Computed values

2H-moly disulfide (P63/mmc), Bi_{Mo} by r2SCAN+rVV10 → distance from the Bi atom to its nearest neighbour, S (charge +1) 2.60 Å, displacement of the Bi atom from the lattice site (charge +1) 0.06 Å, distance from the Bi atom to its nearest neighbour, S (charge 0) 2.59 Å, displacement of the Bi atom from the lattice site (charge 0) 0.07 Å, distance from the Bi atom to its nearest neighbour, S (charge -2) 2.64 Å, displacement of the Bi atom from the lattice site (charge -2) 0.03 Å